Simulation summary

| compound | space group | system | theory | remark | result |
|---|---|---|---|---|---|
| gas-phase dissociation BMe2(AsH3) → BMe(AsH3) + CH3 | - | - | B2GP-PLYP-D3(BJ)//ωB97X-D3(BJ) | not checked against measurements; a ground state's spin is unsure; the neutral has a lower form | 0 K bond dissociation energy 3.63 eV |
| CdSe | P63mc | slip by 1/3[-12-10] on (10-10), between atomic planes 2.51 Å apart | r²SCAN | not checked against measurements | unstable stacking fault energy γ_usf with in-plane relaxation also allowed 471 mJ/m²; u_max/u_slip on the γ-line, relaxed both normal to the plane and sideways 0.5 |
| Mo(110) with half a monolayer of O adsorbed at three-fold hollows in a (2×1) pattern | - | N atom (bonded to 3 Si) of intact adsorbed trisilylamine, adsorption density 0.89 nm⁻² | RPBE ΔSCF on r2SCAN+rVV10 geometries | its lab check passed, but had no case like this; at best metastable, as a reacted form is lower | N 1s BE (vs. EF, one-point calibration to experiment) 398.11 eV |
| Si(100)-(2×1) with the dangling bond of every dimer atom saturated by one H | - | C atom (in C3H8N; bonded to 3 H and C) of the adsorbed product of the step Si-H* + Hf(NEtMe)4 → Si-NEtMe* + HfH(NEtMe)3, adsorption density 0.85 nm⁻² | r2SCAN on r2SCAN+rVV10 geometries | the product may have lower forms | ground-state q_Bader(C) 0.00 e; Q_Bader of C (final state, incl. core-hole charge) -1.12 e; ΔN_Bader of the adsorbate (core-hole state minus ground state, overestimates charge transfer) 0.13 |